DFT results

Compound	Symmetry	Theory	Absorption cross section per unit volume of a small sphere in water from 400 to 700 nm [μm²/μm³]	Absorption cross section per unit volume of a small sphere in water from 700 to 1350 nm [μm²/μm³]
HfTi2Pd	No. 99	DFT-r2SCAN	16	3.8